Calculated properties

Within r2SCAN with HSE06 band edges, selenium replacing oxygen in alpha-gallium oxide (chemical potentials referenced to the elemental phases) (remark: not checked against measurements) is found to have a midgap formation energy of 6.35 eV and a lowest-formation-energy charge state at midgap of 0.00 e.
Within r2SCAN with HSE06 band edges, cerium replacing boron in cubic boron nitride (chemical potentials referenced to the elemental phases) (remark: not converged with the cell's size; not checked against measurements) is found to have a midgap formation energy of 12.24 eV and a lowest-formation-energy charge state at midgap of 1 e.